{"formula": "CeBC3", "sg": "Cmmm, orthorhombic", "xc": "PBE", "maximum atomic magnetic moment μ_max [Bohr magnetons]": 0.55, "magnetisation μ_0M [T]": 0.00, "Fermi-level spin polarization magnitude [%]": 0.0, "energy of the lowest non-ferromagnetic order relative to the ferromagnetic state [meV per magnetic atom]": -2}
{"formula": "CsMgFeTe3", "sg": "Cmcm, orthorhombic", "xc": "HSE06", "maximum atomic magnetic moment μ_max [Bohr magnetons]": 3.72, "magnetisation μ_0M [T]": 0.00}
{"formula": "CoFeCl5", "sg": "C2/m, monoclinic", "xc": "r2SCAN+U", "maximum atomic magnetic moment μ_max [Bohr magnetons]": 4.05, "magnetisation μ_0M [T]": 0.00, "energy of the lowest non-ferromagnetic order relative to the ferromagnetic state [meV per magnetic atom]": -1}
{"formula": "ordered Sr0.5Ca0.5N", "sg": "C2/m, monoclinic", "xc": "r2SCAN", "maximum atomic magnetic moment μ_max [Bohr magnetons]": 0.27, "magnetisation μ_0M [T]": 0.00, "energy of the lowest non-ferromagnetic order relative to the ferromagnetic state [meV per magnetic atom]": -61}
{"formula": "Sr2CoO2Br2", "sg": "I4/mmm", "xc": "r2SCAN", "maximum atomic magnetic moment μ_max [Bohr magnetons]": 2.40, "magnetisation μ_0M [T]": 0.00, "energy of the lowest non-ferromagnetic order relative to the ferromagnetic state [meV per magnetic atom]": -117}
{"formula": "Zn7Mn2O9", "sg": "Cm", "xc": "r2SCAN+U", "maximum atomic magnetic moment μ_max [Bohr magnetons]": 4.03, "magnetisation μ_0M [T]": 0.00, "energy of the lowest non-ferromagnetic order relative to the ferromagnetic state [meV per magnetic atom]": -18}
{"formula": "LiTiP2Se6", "sg": "C2, monoclinic", "xc": "r2SCAN+rVV10", "maximum atomic magnetic moment μ_max [Bohr magnetons]": 0.77, "magnetisation μ_0M [T]": 0.00, "energy of the lowest non-ferromagnetic order relative to the ferromagnetic state [meV per magnetic atom]": -4}
{"formula": "TiCu4Al", "sg": "F-43m, cubic", "xc": "r2SCAN", "maximum atomic magnetic moment μ_max [Bohr magnetons]": 0.60, "magnetisation μ_0M [T]": 0.00, "Fermi-level spin polarization magnitude [%]": 0.0, "energy of the lowest non-ferromagnetic order relative to the ferromagnetic state [meV per magnetic atom]": -5}